According to DFT-r2SCAN, an As dangling bond (backed by two Ga and one In) with added H near the interface of Al2O3 on In0.5Ga0.5As(110) (0.6 Å into the In0.5Ga0.5As from interface 1, the upper (110) face of In0.5Ga0.5As against Al2O3) (remark: one site in one model; shallow levels aren't counted; a lower structure may be missing) has a stable charge state q for E_F anywhere in the In0.5Ga0.5As band gap of 0.00 e.